Calculated properties

| Crystal | System | Functional | Remark | Result |
|---|---|---|---|---|
| bcc Mo(110) / Pmmn Cu3Al(100) junction | stacking from bottom to top, 10:3 coincidence cell, strain ≤ 1.1%, close-packed rows rotated by 5° from one crystal to the next | GGA-PBEsol | the same calculation in r2SCAN missed its lab check; an idealized interface | Mo/Cu3Al work of adhesion, Mo lower and Cu3Al upper 3.88 J m-2 |
| Si4O5N2 layer on Si(001) | Si dangling bond (backed by three Si, a model of the Pb1 centre) near the interface, 1.0 Å into the Si from interface 2, total charge 0, reaction: Si-H + H2O → Si-OH + H2 | HSE06 + transition-state theory with a kT/h prefactor | one path at one site in one model; the bonds that change differ from those named; not checked against measurements | log10 of the ZPE-corrected forward rate constant in s⁻¹ at 125 °C -9.8; log10 of the ZPE-corrected forward rate constant in s⁻¹ at 400 °C -0.3 |